At the HISS level, the Si_Hf defect in ordered Hf0.5Zr0.5O2 (Pc) (net spin 1 μB at charge +1 and 0 μB at charge 0) (remark: it has rearranged away from the named sites; such barriers missed their lab check, and real ones can be far lower) shows a classical capture barrier from the configuration-coordinate curves (electron capture at charge +1) of 1.96 eV and a Marcus capture barrier (electron capture at charge +1) of 1.67 eV.
According to r2SCAN+rVV10//rev-vdW-DF2, Mo(PF3)6 on Si-terminated Mo5Si3(110) (remark: the same calculation in rev-vdW-DF2 missed its lab check on binding energies) has a harmonic free energy of adsorption at 10 Pa (200 °C) of 0.80 eV, a harmonic free energy of adsorption at 10 Pa (300 °C) of 1.07 eV and a harmonic free energy of adsorption at 10 Pa (400 °C) of 1.34 eV.
According to HSE06 on r2SCAN geometries, an O atom (bonded to 1 In and 3 Zn; 2.44 Å from the defect) at interstitial H (charge -1; as a hydroxyl; nearest metals Zn at 2.4 Å, Zn at 2.4 Å, Zn at 2.7 Å, Zn at 2.8 Å and Zn at 2.9 Å) in amorphous oxide of In and Zn in the atomic ratio 1:3 (remark: such values missed their lab check; a learned potential made the glass; it may ionize in a larger cell; metals trap two of the electrons, and in HSE06 such forms are almost never as stable as charge +1; includes a lasting rearrangement of the glass) has a quadrupole coupling C_Q of ¹⁷O of -3.23 MHz.
At the r2SCAN+rVV10 level, the reaction Hf* + 4 Cl* + dmpe(g) → Hf vacancy + HfCl4(dmpe)(g) (dmpe = 1,2-bis(dimethylphosphino)ethane) at a top Hf atom (originally bonded to 4 O and 3 Cl) on chlorinated monoclinic HfO2(-111), with 9.2 Cl per nm² (1.31 nm² cell) (remark: not checked against measurements; includes the strain of a crowded layer; may include a rearrangement of the surface) shows an overall reaction energy per atom removed of -0.49 eV.
According to rev-vdW-DF2//r2SCAN+rVV10, the reaction CH3* + H* → CH4(g) (recombinative desorption) at the two atoms of the upper terrace's last dimer (Si-CH3 and Si-H) on otherwise clean Si(001)-2×1 with rebonded SB steps (4.73 nm² cell) (remark: r2SCAN+rVV10 missed its lab check on barriers; its electronic state is in doubt; the steps were kept buckled, though a level form with spins is lower in some methods) has a reverse barrier (from the adsorbed products) of 1.16 eV.
At the RPBE//rev-vdW-DF2 level, Ni(CH2CHCH2)2* dissociation to Ni(CH2CHCH2)(CH2CHCH)* + H* on the (111) face of Si-terminated NiSi2 carrying 5.2 CH2CHCH2 per nm² (1.15 nm² cell) (remark: the layer has a lower arrangement that the search missed; the layer rearranges into a higher form than its reference, and a lower one may exist; the search may have missed a lower arrangement of the layer; any barrier to entering the layer is left out) shows an energy of the transition state relative to the gas-phase reactant of 3.40 eV.
At the DFT (r2SCAN) level, BaF2 (Fm-3m) (fluorite-type structure, in tension along [110], other stresses relaxed) (remark: past the first instability in r2SCAN) shows a transverse strain (perpendicular to the load and to [001], at 32.5% tensile strain) of -5.8 %.
According to HSE06 on r2SCAN geometries, an O atom (bonded to 3 In and 1 Ga at 2.01 to 2.37 Å) in amorphous oxide of In and Ga in the atomic ratio 2:1 (defect-free, quenched sample 4) (remark: such values missed their lab check; a learned potential made the glass) has a quadrupole coupling C_Q of ¹⁷O of 2.08 MHz.
At the DFT (r2SCAN) level, Al3Nb (I4/mmm) (D022 structure, in uniaxial strain normal to (110), lateral lattice held) shows a distance between the Nb-Al neighbours that the load stretches most (at 0% tensile strain) of 2.710 Å, a distance between the Nb-Al neighbours that the load stretches most (at 1.2% tensile strain) of 2.742 Å, a distance between the Nb-Al neighbours that the load stretches most (at 3% tensile strain) of 2.791 Å, a distance between the Nb-Al neighbours that the load stretches most (at 6% tensile strain) of 2.872 Å, a distance between the Nb-Al neighbours that the load stretches most (at 9% tensile strain) of 2.954 Å and a distance between the Nb-Al neighbours that the load stretches most (at 12% tensile strain) of 3.035 Å.
According to PBEsol on r2SCAN geometries, Fe interstitial in a-Si3N4 (charge 0, mean over cells) (remark: not checked against measurements; a learned potential made the glass; charge or spin leaves the guest in some cells; the guest binds to a flaw of the glass in some cells; a lower path may be missing) has a barrier to migrate 10 Å from its lowest site of 2.51 eV.
At the r2SCAN+rVV10 level, monolayer In2S2Se in the α-In2Se3 structure with atomic sequence S–In–S–In–Se from bottom to top (the polar form is the one with its fourfold metal below, in the reversed form with its fourfold metal above, on the polar form's lattice) (remark: not checked against measurements) shows an energy relative to the polar form of -1.00 meV per 5-atom cell and an electrostatic potential step (vacuum above minus below) of 1.727 V.
According to DD-PBE0 on HSE06 geometries, a vanadium-for-Si substitution in 4H-SiC (4H polytype, charge -1, spin 1, on the quasi-cubic site of Si, about C3v symmetry, nucleus: V with 4 C at 2.02 to 2.06 Å, part of the defect and with the most spin) has a net spin on the atom (in its Voronoi cell) of 1.832 electrons.
At the r2SCAN-D4//ωB97X-D3(BJ) level, the reactant complex of the gas-phase ligand exchange ZrHF3 + BH3 → ZrH2F2 + BH2F (singlet) (remark: not checked against measurements) shows an enthalpy at 298 K relative to the separated reactants of -218.8 kJ/mol.
At the DFT-PBEsol level, Mn_5/θ-TaN(0001) with 1 ML NH occupying the next N sites (unreacted with the surface) (remark: the same calculation in r2SCAN+rVV10 missed its lab check; rests on an intact structure that is metastable against reacting with the surface; an idealized termination; the flat form isn't level) shows an energy of the heaped or upright form less the flat-lying form of -1.77 eV.
According to ωB97M-V/SMD//B3LYP-D4, the aqueous cleavage of the Ge-N bond of GeF3-NHGe(OH)3 (a cluster model of the oxidised surface of a nitride of Ge) by OH⁻ (3 further explicit waters, etchant at 1 mol/L, associative path) (remark: this method missed its lab check; in ωB97M-V/SMD it lies below a neighboring minimum, so is no barrier from that side) has a Gibbs energy of the second transition state relative to the separated reactants (2 H transfers, 25 °C) of -41.6 kJ/mol and a Gibbs energy of the third transition state relative to the separated reactants (Ge-O forms, 25 °C) of -88.0 kJ/mol.
According to HISS, Hf on In's site next to interstitial F in InGaZnO4 (P2/m) (with its cations ordered, on the In site with 6 O neighbours at a mean 2.19 Å, net spin 0 μB at charge +2 and 1 μB at charge +1) (remark: the same atoms are lower as another defect; a lower electronic state was found; from an extrapolated curve; such barriers missed their lab check, and real ones can be far lower) has a classical capture barrier from the configuration-coordinate curves (electron capture at charge +2) of 0.08 eV, a Marcus capture barrier (electron capture at charge +2) of 0.00 eV and a Marcus capture barrier (hole capture at charge +1) of 0.54 eV.